Calculated properties

At the r2SCAN level, a Zn atom (bonded to 4 O and 1 H; to 4 O without the defect; 1.83 Å from the defect) at interstitial H (charge -1; as H on metal; nearest metals Zn at 1.7 Å, Zn at 1.8 Å, Zn at 2.8 Å, Zn at 3.1 Å and In at 3.5 Å) in In-Zn-O in the amorphous phase (In:Zn at. ratio 1:1) (remark: not checked against measurements; a learned potential made the glass; usually not the lowest form at this charge; without the cell's charged background, about 0.2 eV higher per unit of positive charge; with the core hole its sign may differ) shows a Zn 1s XPS binding energy shift (initial-state approximation) referenced to the mean of all Zn sites in the defect-free film of 0.07 eV and an initial-state Zn 1s core-level shift (CLS) from the same atom's binding energy in the pristine structure of -0.01 eV. At the r2SCAN level, a Zn atom (bonded to 3 O and 1 H; to 3 O without the defect; 1.68 Å from the defect) at interstitial H (charge -1; as H on metal; nearest metals Zn at 1.7 Å, Zn at 1.7 Å, Zn at 2.9 Å, Zn at 3.1 Å and Zn at 3.2 Å) in In-Zn-O in the amorphous phase (In:Zn at. ratio 1:5) (remark: not checked against measurements; a learned potential made the glass; usually not the lowest form at this charge; without the cell's charged background, about 0.2 eV higher per unit of positive charge; with the core hole its sign may differ) shows a Zn 1s XPS binding energy shift (initial-state approximation) referenced to the mean of all Zn sites in the defect-free film of 0.14 eV and an initial-state Zn 1s core-level shift (CLS) from the same atom's binding energy in the pristine structure of -0.51 eV. According to r2SCAN, a Zn atom (bonded to 4 O; 3.79 Å from the defect) at an O vacancy (charge 0; the missing O was bonded to 2 Ga and 1 Zn; nearest metals Ga at 1.7 Å, Ga at 1.7 Å, Zn at 2.8 Å, Ga at 3.2 Å and Ga at 3.3 Å) in amorphous In-Ga-Zn oxide (In:Ga:Zn = 1:3:2) (remark: not checked against measurements; a learned potential made the glass; with the core hole its sign may differ) has a Zn 1s XPS binding energy shift (initial-state approximation) referenced to the mean of all Zn sites in the defect-free film of 0.64 eV and an initial-state Zn 1s core-level shift (CLS) from the same atom's binding energy in the pristine structure of 0.29 eV. At the r2SCAN level, a Zn atom (bonded to 4 O; 3.99 Å from the defect) (the lower in shift of 2 such) at an O vacancy with one H 3.9 Å away (charge -1; as H on metal; the missing O was bonded to 1 In and 3 Zn; the metals nearest to the vacant site are Zn at 1.5 Å, Zn at 1.7 Å, Zn at 1.8 Å, Zn at 2.6 Å and Zn at 2.9 Å) in In-Zn-O in the amorphous phase (In:Zn at. ratio 1:3) (remark: not checked against measurements; a learned potential made the glass; metals trap two of the electrons, and in HSE06 such forms are almost never as stable as charge +1; without the cell's charged background, about 0.2 eV higher per unit of positive charge; with the core hole its sign may differ) shows a Zn 1s XPS binding energy shift (initial-state approximation) referenced to the mean of all Zn sites in the defect-free film of -0.14 eV and an initial-state Zn 1s core-level shift (CLS) from the same atom's binding energy in the pristine structure of 0.09 eV. At the r2SCAN level, a Zn atom (bonded to 4 O; 3.39 Å from the defect) at interstitial H (charge -1; as a hydroxyl; nearest metals Zn at 2.4 Å, Zn at 2.5 Å, Zn at 2.5 Å, Zn at 2.8 Å and Zn at 3.1 Å) in amorphous Ga-Zn oxide (Ga:Zn = 1:5) (remark: not checked against measurements; a learned potential made the glass; it may ionize in a larger cell; metals trap two of the electrons, and in HSE06 such forms are almost never as stable as charge +1; without the cell's charged background, about 0.2 eV higher per unit of positive charge; with the core hole its sign may differ) shows a Zn 1s XPS binding energy shift (initial-state approximation) referenced to the mean of all Zn sites in the defect-free film of 0.06 eV and an initial-state Zn 1s core-level shift (CLS) from the same atom's binding energy in the pristine structure of -0.03 eV. According to r2SCAN, a Zn atom (bonded to 3 O; 3.83 Å from the defect) at an O vacancy (charge 0; the missing O was bonded to 3 In; nearest metals In at 1.6 Å, In at 2.0 Å, In at 2.1 Å, Zn at 3.6 Å and Zn at 3.6 Å) in amorphous In-Zn oxide (In:Zn = 2:1) (remark: not checked against measurements; a learned potential made the glass; with the core hole its sign may differ) has a Zn 1s XPS binding energy shift (initial-state approximation) referenced to the mean of all Zn sites in the defect-free film of 0.66 eV and an initial-state Zn 1s core-level shift (CLS) from the same atom's binding energy in the pristine structure of 0.04 eV. At the r2SCAN level, a Zn atom (bonded to 4 O; 3.48 Å from the defect) at an O vacancy holding one H (charge +1; as H on metal; the missing O was bonded to 1 In, 1 Ga and 2 Zn; nearest metals Zn at 1.8 Å, Zn at 1.9 Å, In at 2.2 Å, Ga at 2.3 Å and Zn at 3.4 Å) in In-Ga-Zn oxide (amorphous, 2:1:3 metal atomic ratio) (remark: not checked against measurements; a learned potential made the glass; without the cell's charged background, about 0.2 eV higher per unit of positive charge; with the core hole its sign may differ) shows a Zn 1s XPS binding energy shift (initial-state approximation) referenced to the mean of all Zn sites in the defect-free film of -0.30 eV and an initial-state Zn 1s core-level shift (CLS) from the same atom's binding energy in the pristine structure of 0.08 eV. According to r2SCAN, a Zn atom (bonded to 4 O; 2.65 Å from the defect) at interstitial H (charge -1; as H on metal; nearest metals Zn at 1.7 Å, Ga at 1.8 Å, Zn at 2.6 Å, Ga at 2.7 Å and Zn at 2.7 Å) in Ga-Zn-O in the amorphous phase (Ga:Zn at. ratio 1:1) (remark: not checked against measurements; a learned potential made the glass; usually not the lowest form at this charge; without the cell's charged background, about 0.2 eV higher per unit of positive charge; with the core hole its sign may differ) has a Zn 1s XPS binding energy shift (initial-state approximation) referenced to the mean of all Zn sites in the defect-free film of 0.27 eV and an initial-state Zn 1s core-level shift (CLS) from the same atom's binding energy in the pristine structure of 0.04 eV. At the r2SCAN level, a Zn atom (neighbours O at 1.97, 1.99 and 2.05 Å; H at 1.64 Å; nearest metal Zn at 2.83 Å; 1.64 Å from the defect) at interstitial H (charge -1; as H on metal; nearest metals Zn at 1.6 Å, In at 2.0 Å, In at 3.3 Å, In at 3.3 Å and Zn at 3.4 Å) in In-Ga-Zn oxide (amorphous, 5:1:6 metal atomic ratio) (remark: not checked against measurements; a learned potential made the glass; usually not the lowest form at this charge; without the cell's charged background, about 0.2 eV higher per unit of positive charge; with the core hole its sign may differ) shows a Zn 1s XPS binding energy shift (initial-state approximation) referenced to the mean of all Zn sites in the defect-free film of 0.12 eV and an initial-state Zn 1s core-level shift (CLS) from the same atom's binding energy in the pristine structure of -0.46 eV. According to r2SCAN, a Zn atom (bonded to 4 O; 3.58 Å from the defect) at an O vacancy holding one H (charge -1; as H on metal; the missing O was bonded to 2 In, 1 Ga and 1 Zn; nearest metals Ga at 1.8 Å, In at 2.1 Å, In at 2.2 Å, Zn at 2.2 Å and In at 3.5 Å) in amorphous In-Ga-Zn oxide (In:Ga:Zn = 5:1:3) (remark: not checked against measurements; a learned potential made the glass; it may ionize in a larger cell; metals trap two of the electrons, and in HSE06 such forms are almost never as stable as charge +1; without the cell's charged background, about 0.2 eV higher per unit of positive charge; with the core hole its sign may differ) has a Zn 1s XPS binding energy shift (initial-state approximation) referenced to the mean of all Zn sites in the defect-free film of 0.17 eV and an initial-state Zn 1s core-level shift (CLS) from the same atom's binding energy in the pristine structure of 0.14 eV. At the r2SCAN level, a Zn atom (bonded to 4 O; 3.78 Å from the defect) at an O vacancy holding two H (charge 0; as two H on metals; the missing O was bonded to 1 In, 1 Ga and 2 Zn; nearest metals Ga at 1.8 Å, Zn at 2.1 Å, In at 2.4 Å, Zn at 2.6 Å and Ga at 3.3 Å) in In-Ga-Zn oxide (amorphous, 1:1:4 metal atomic ratio) (remark: not checked against measurements; a learned potential made the glass; with the core hole its sign may differ) shows a Zn 1s XPS binding energy shift (initial-state approximation) referenced to the mean of all Zn sites in the defect-free film of 0.20 eV and an initial-state Zn 1s core-level shift (CLS) from the same atom's binding energy in the pristine structure of -0.01 eV. At the r2SCAN level, a Zn atom (neighbours O at 1.93, 1.95 and 1.98 Å; H at 1.87 Å; nearest metal Zn at 2.91 Å; 1.87 Å from the defect) at interstitial H (charge -1; as H on metal; nearest metals Zn at 1.9 Å, In at 1.9 Å, Zn at 1.9 Å, Zn at 3.2 Å and Zn at 3.2 Å) in In-Zn-O in the amorphous phase (In:Zn at. ratio 1:2) (remark: not checked against measurements; a learned potential made the glass; usually not the lowest form at this charge; includes a lasting rearrangement of the glass; without the cell's charged background, about 0.2 eV higher per unit of positive charge; with the core hole its sign may differ) shows a Zn 1s XPS binding energy shift (initial-state approximation) referenced to the mean of all Zn sites in the defect-free film of 0.41 eV and an initial-state Zn 1s core-level shift (CLS) from the same atom's binding energy in the pristine structure of 0.28 eV. According to r2SCAN, a Zn atom (bonded to 3 O; to 4 O without the defect; 2.57 Å from the defect) at an O vacancy (charge 0; the missing O was bonded to 2 Ga and 2 Zn; nearest metals Ga at 1.6 Å, Ga at 1.8 Å, Zn at 2.5 Å, Zn at 2.6 Å and Zn at 2.8 Å) in Ga-Zn-O in the amorphous phase (Ga:Zn at. ratio 2:1) (remark: not checked against measurements; a learned potential made the glass; with the core hole its sign may differ) has a Zn 1s XPS binding energy shift (initial-state approximation) referenced to the mean of all Zn sites in the defect-free film of 0.61 eV and an initial-state Zn 1s core-level shift (CLS) from the same atom's binding energy in the pristine structure of 0.44 eV.